DFT results

With WC, we obtain for HfTa2Nb5N8 (#1) a DOS within ~0.4 eV of E_F of 0.258 states/eV per atom. With HSE06, we obtain for Ta5Nb3C8 (#123) a DOS within ~0.4 eV of E_F of 0.279 states/eV per atom. With PBEsol, we obtain for Pd substituting for Pt (next to 10 Pt and 2 W) in WPt8 (I4/mmm) (1 in 24) a DOS within ~0.4 eV of E_F of 0.816 states/eV per atom. Calculations on ZrTa2NbN4 (#187) with vdW-DF-cx yield a DOS within ~0.4 eV of E_F of 0.249 states/eV per atom. Calculations on Zr substituting for Y in YPdGe2 (P21/m) (1 in 8) with r2SCAN+SOC yield a DOS within ~0.4 eV of E_F of 0.324 states/eV per atom. Calculations on a Zr(Hf) center in HfTa2N (#129) (1 out of 8) with HISS yield a DOS within ~0.4 eV of E_F of 0.418 states/eV per atom. With TPSS, we obtain for a Si(Ga) center in AuGa (#62) (6.25% Si doping) a DOS within ~0.4 eV of E_F of 0.280 states/eV per atom. Calculations on a neutral Zn interstitial in BaSrZn2 (R3m) (28-atom cell) with optPBE-vdW yield a DOS within ~0.4 eV of E_F of 0.975 states/eV per atom. With HISS, we obtain for Ga substituting for Al (site 2 of 4) in ScHf3Al8 (Cm) (1 in 24) a DOS within ~0.4 eV of E_F of 0.260 states/eV per atom. Calculations on a Se(As) center (site 3 of 3) in Al5BN3As3 (#156) (1 out of 12) with mBEEF yield a DOS within ~0.4 eV of E_F of 0.093 states/eV per atom. Calculations on a Sn(Al) center in RuNiGaAl (#47) (12.5% Sn doping) with N12 yield a DOS within ~0.4 eV of E_F of 0.367 states/eV per atom. Calculations on a Ni(Cu) center (site 2 of 4) in ζ-Cu10Sn3 (#176) (1 out of 20) with HSE06 (remark: doubtful) yield a DOS within ~0.4 eV of E_F of 0.193 states/eV per atom. Calculations on Ba2Pd5B4 (#12) with r2SCAN+SOC yield a DOS within ~0.4 eV of E_F of 0.262 states/eV per atom. With HSE06, we obtain for Ti5Ru4Ga (#123) a DOS within ~0.4 eV of E_F of 0.357 states/eV per atom. With r2SCAN, we obtain for F substituting for O (site 1 of 3) in γ-Ti3O5 (C2/c) (1 in 20) (remark: doubtful: the average over energy may be far from the value at the Fermi level itself, and can even change the other way) a DOS within ~0.4 eV of E_F of 0.678 states/eV per atom. Calculations on NpNi2Si2 (#139) with MS-B86bl yield a DOS within ~0.4 eV of E_F of 1.620 states/eV per atom and a largest on-site spin moment of 3.459 μB.